DFT-r2SCAN gives (211) cleavage of elemental rhodium (Fm-3m, No. 225) (remark: this method missed its lab check; r2SCAN probably overstates the clean faces' magnetism; leaves out plastic flow and lattice trapping) a mode I critical stress intensity factor from the Griffith criterion, minimized over crack-front directions of 1.52 MPa m^0.5 and a maximum Griffith mode-I fracture toughness over crack-front directions of 1.55 MPa m^0.5.